Q: What does LAK on r2SCAN geometries give for the metal atom (of those within 4 Å) whose 1s level changes most at interstitial H (charge +1) in amorphous InGaZnO_x (In/Ga/Zn molar ratio 3/2/1) (remark: such values missed their lab check; a learned potential made the glass; some sites include a lasting rearrangement of the glass)?
A: The magnitude of the strongest ⁷¹Ga NMR quadrupolar coupling C_Q among 16 such Ga sites is 28.8 MHz, the 1σ width of the distribution of ⁷¹Ga quadrupolar coupling magnitudes C_Q over 16 sites where that atom is gallium is 5.3 MHz, the mean magnitude of the ⁷¹Ga quadrupole coupling constant C_Q over the 12 sites bonded to 4 O is 19.7 MHz and the mean magnitude of the ⁷¹Ga quadrupole coupling constant C_Q over the 4 sites bonded to 5 O is 18.1 MHz.

Q: What does LAK on r2SCAN geometries give for the nearest metal to an H on metal at interstitial H (charge -1) in amorphous InGaZnO4 (cooled at 3 K/ps) (remark: such values missed their lab check; a learned potential made the glass; some sites include a lasting rearrangement of the glass; most sites probably have a lower form)?
A: The mean abs(C_Q) of ⁷¹Ga for 7 sites with Ga as that atom is 14.1 MHz, the lowest absolute value of e²qQ/h (C_Q) for ⁷¹Ga among 7 such sites occupied by gallium is 7.0 MHz, the magnitude of the strongest ⁷¹Ga NMR quadrupolar coupling C_Q among 7 such Ga sites is 27.2 MHz and the 1σ width of the distribution of ⁷¹Ga quadrupolar coupling magnitudes C_Q over 7 sites where that atom is gallium is 7.2 MHz.